First-principles data

According to r2SCAN+rVV10, a loss peak (mostly the O-H stretch of OH bonded to Ge) in the infrared difference spectrum (after less before, reacting groups only, field normal to the surface, 20 cm-1 line width) of the step Ge-O-H* + Hf(NMe2)4 → Ge-O-Hf(NMe2)3* + HNMe2 (earlier: GeCl4 binds at O-H and loses Cl as HCl, then H2O replaces the grafted group's Cl with OH, releasing HCl (three times)) on low-cristobalite SiO$_{2}$(101) (single-silanol coverage: 4.9 nm⁻²) (1.6 nm² supercell) (remark: not checked against measurements; the product may have lower forms) has an equivalent single-line IR intensity of the bleach (peak-height basis, per cell) of 62 km/mol. At the r2SCAN+rVV10 level, a loss peak (mostly the symmetric Si-H stretch of SiH2 bonded to two Si) in the infrared difference spectrum (after less before, reacting groups only, field normal to the surface, 20 cm-1 line width) of the step SiH2* → Si* + H2(g) (bridging the two atoms of one dimer (Si and Si)) on otherwise clean Si(001)-2×1 (2.4 nm² cell) (remark: not checked against measurements; the product may have lower forms) shows an equivalent single-line IR intensity of the bleach (peak-height basis, per cell) of 33 km/mol.